First-principles data

Q: What does r2SCAN+rVV10 give for Au₂RbP (space group P3̄m1, no. 164)?
A: The theoretical band gap is 0.16 eV.